Calculated properties

Calculations on CaCu2O3 (Pmmn) (at 300 K) with r2SCAN yield a lattice thermal conductivity of 7.8 W/(m K), an isotopically pure lattice thermal conductivity of 7.9 W/(m K), a lattice thermal conductivity in 100 nm grains of 5.3 W/(m K), a lattice thermal diffusivity of 2.8 mm²/s, an isochoric heat capacity of 2.78 MJ/(m³ K) and a heat capacity weighted anharmonic linewidth percent of frequency of 2.4.
With r2SCAN, we obtain for BiZn2ScO6 (R3) (remark: without LO-TO splitting) a highest zone-center phonon frequency of 642 cm⁻¹.
Calculations on electron transport in PbCN2 (Pnma) with r²SCAN + SOC yield a Seebeck coefficient at 600 K (doping 1e+18 per cm³) of -584 μV/K, a Seebeck coefficient at 600 K (doping 1e+19 per cm³) of -386 μV/K, a Seebeck coefficient at 600 K (doping 1e+20 per cm³) of -197 μV/K and a Seebeck coefficient at 600 K (doping 1e+21 per cm³) of -55 μV/K.
With r²SCAN and r²SCAN+rVV10, we obtain for MoS2 (P-6m2) (remark: signs depend on the cell's orientation) an ions' part of the Pockels coefficient (r22) of -0.03 pm/V.
With HSE06 + SOC, we obtain for HfTe5 (Cmcm) a undoped carriers of each sign (300 K) of 1.5e+18 per cm³, a undoped carriers of each sign (600 K) of 1.3e+19 per cm³ and a undoped carriers of each sign (900 K) of 3.8e+19 per cm³.
Calculations on Tl2PbZrS4 (C2/c) with r²SCAN+rVV10 yield a mean on site force constant (Tl) of 29 N/m, a mean on site force constant (Pb) of 60 N/m, a mean on site force constant (Zr) of 144 N/m and a mean on site force constant (S) of 86 N/m.
With r²SCAN + SOC, we obtain for electron transport in L12 LuAl3 (remark: The undoped crystal's own electrons and holes change the coefficient by 10 μV/K or more up to 10²¹ per cm³ at 300 K, up to 10²¹ at 600 K and up to 10²¹ at 900 K, and the second set's often at heavier doping and lower temperature too. Those values, of which some even have their sign reversed, hang on the overlap, and on giving electrons and holes the same relaxation time. r2SCAN can close a real gap. HSE06 gives these bands no gap) a Seebeck coefficient at 600 K (doping 1e+18 per cm³) of 0 μV/K, a Seebeck coefficient at 600 K (doping 1e+19 per cm³) of 0 μV/K, a Seebeck coefficient at 600 K (doping 1e+20 per cm³) of 0 μV/K and a Seebeck coefficient at 600 K (doping 1e+21 per cm³) of 1 μV/K.
Calculations on Ag2CdSiSe2S2 (Fmm2) with r2SCAN yield an elastic constant (C11) of 81.6 GPa, an elastic constant (C12) of 39.6 GPa, an elastic constant (C13) of 49.0 GPa, an elastic constant (C22) of 92.4 GPa, an elastic constant (C23) of 52.1 GPa and an elastic constant (C33) of 73.6 GPa.